PET-OMat-S (machine-learned potential) gives K2CaMnV2O8 (P-3m1) a shear modulus (Hill average) of 24.80 GPa, a Young's modulus (Hill average) of 65.92 GPa, an elastic constant C11 of 118.0 GPa, an elastic constant C12 of 40.83 GPa, an elastic constant C13 of 26.59 GPa and an elastic constant C33 of 156.6 GPa.
DFT (PBEsol) gives Fr3HBr2 (P-3m1) a shear modulus (Hill average) of 5.27 GPa, a Young's modulus (Hill average) of 13.50 GPa, an elastic constant C11 of 15.56 GPa, an elastic constant C12 of 6.13 GPa and an elastic constant C13 of 8.43 GPa.
DFT (PBEsol) predicts that BeZn2Te2Se (Cm) has a shear modulus (Hill average) of 28.99 GPa, a Young's modulus (Hill average) of 74.40 GPa, a Poisson's ratio (Hill average) of 0.283, a longitudinal speed of sound in a polycrystal of 4.196 km/s and a transverse speed of sound in a polycrystal of 2.308 km/s.
r2SCAN meta-GGA predicts that Sr3SnSe (Pm-3m) has a shear modulus (Hill average) of 21.19 GPa, a Young's modulus (Hill average) of 51.89 GPa, an elastic constant C11 of 85.36 GPa, an elastic constant C12 of 4.35 GPa and an elastic constant C44 of 13.31 GPa.
PET-OMat-S (machine-learned potential) predicts that Mn3Cu2Mg3 (Immm) has a shear modulus (Hill average) of 35.04 GPa, a Young's modulus (Hill average) of 88.45 GPa, a Poisson's ratio (Hill average) of 0.262, a longitudinal speed of sound in a polycrystal of 4.719 km/s, a transverse speed of sound in a polycrystal of 2.679 km/s and an elastic Debye temperature of 355.6 K.
DFT (PBEsol) gives NaBa2O6Br (Fm-3m) a shear modulus (Hill average) of 52.22 GPa, a Young's modulus (Hill average) of 131.4 GPa, an elastic constant C11 of 163.1 GPa, an elastic constant C12 of 54.05 GPa and an elastic constant C44 of 50.74 GPa.
PET-OMat-S (machine-learned potential) gives La2SbSe (Fd-3m) a shear modulus (Hill average) of 29.46 GPa, a Young's modulus (Hill average) of 75.83 GPa, a highest zone-centre vibration of the computed cell of 151.9 cm⁻¹, an energy relative to the R-3m order of -0.194 meV/atom, a Poisson's ratio (Hill average) of 0.287 and a longitudinal speed of sound in a polycrystal of 3.966 km/s.
r2SCAN+D3(BJ) gives C42H24N16O2 (P-1) a shear modulus (Hill average) of 5.89 GPa, a Young's modulus (Hill average) of 15.62 GPa and a Poisson's ratio (Hill average) of 0.327.
MACE-MPA-0 (machine-learned potential) gives Ti3V2Mn3 (Immm) a shear modulus (Hill average) of 62.33 GPa, a Young's modulus (Hill average) of 167.1 GPa, a Poisson's ratio (Hill average) of 0.340, a longitudinal speed of sound in a polycrystal of 6.344 km/s, a transverse speed of sound in a polycrystal of 3.122 km/s and an elastic Debye temperature of 440.3 K.
PET-OMat-S (machine-learned potential) gives Cr5Mn (Cmmm) a shear modulus (Hill average) of 113.3 GPa, a Young's modulus (Hill average) of 281.4 GPa, a Poisson's ratio (Hill average) of 0.241, a longitudinal speed of sound in a polycrystal of 6.618 km/s, a transverse speed of sound in a polycrystal of 3.864 km/s and an elastic Debye temperature of 565.5 K.
PET-OMat-S (machine-learned potential) predicts that CaFeIrGe2 (C2) has a shear modulus (Hill average) of 54.30 GPa, a Young's modulus (Hill average) of 138.3 GPa, a highest zone-centre vibration of the computed cell of 294.3 cm⁻¹, an energy relative to the I-4m2 order of -6.451 meV/atom, a Poisson's ratio (Hill average) of 0.274 and a longitudinal speed of sound in a polycrystal of 4.611 km/s.
PET-MAD-S 1.6 (machine-learned potential) predicts that La4Tl3 (R-3) has a shear modulus (Hill average) of 14.58 GPa, a Young's modulus (Hill average) of 39.55 GPa, an elastic constant C11 of 70.18 GPa, an elastic constant C12 of 36.11 GPa, an elastic constant C13 of 32.74 GPa and an elastic constant C33 of 70.35 GPa.